DFT-r2SCAN gives orthorhombic NbIr6Zn5 [#65] an absorption of a small sphere in water (400 to 700 nm) of 10 μm²/μm³ and an absorption of a small sphere in water (700 to 1350 nm) of 6.7 μm²/μm³.

r2SCAN+rVV10 predicts that tetragonal RbPaSe2S [#123] has a band centre from the valence band top (filled shells, Se 4p) of -2.03 eV, an electrons per atom (filled shells, S 3p) of 4.4 and a band centre from the valence band top (filled shells, S 3p) of -2.43 eV.

r2SCAN+rVV10 predicts that orthorhombic BaGd2S4 [#62] has an elastic constant (C44) of 40.7 GPa, an elastic constant (C55) of 26.9 GPa and an elastic constant (C66) of 34.4 GPa.

DFT-r2SCAN gives Zr2Ru3In [P4/mmm] a mean Bader basin volume (Zr) of 12.7 Å³, a mean Bader basin volume (Ru) of 20.2 Å³ and a mean Bader basin volume (In) of 15.9 Å³.

DFT-r2SCAN gives Sr2NiIrGa4 [Amm2] a permittivity at 633 nm (ε1) of -7.3 and a permittivity at 633 nm (ε2) of 11.

DFT-HSE06 predicts that tetragonal CaCuPdF6 [#102] has a computed least direct gap of 3.59 eV.

DFT-HSE06 predicts that trigonal TlGeIrO6 [#163] has a computed least direct gap of 0.26 eV.

DFT-r2SCAN predicts that orthorhombic TbRuSi [#62] has an absorption of a small sphere in water (400 to 700 nm) of 13 μm²/μm³ and an absorption of a small sphere in water (700 to 1350 nm) of 5.4 μm²/μm³.